Calculated properties

RhCuTe4 (P2/m) was studied in r2SCAN meta-GGA, where its lowest optical phonon at the zone centre (negative if imaginary) equals 59.92 cm⁻¹.
orthorhombic Sc₃InGaN₅ (Imm2) was studied in r2SCAN meta-GGA, where its lowest optical phonon at the zone centre (negative if imaginary) equals -75.96 cm⁻¹.
Within HSE06 hybrid DFT, trigonal Ba₃NbSn₂O₉ (P3̄m1) is found to have a lowest optical phonon at the zone centre (negative if imaginary) of -76.90 cm⁻¹.
Within HSE06 hybrid DFT, trigonal SrMgS₂O₈ (P3̄m1) is found to have a lowest optical phonon at the zone centre (negative if imaginary) of -46.36 cm⁻¹.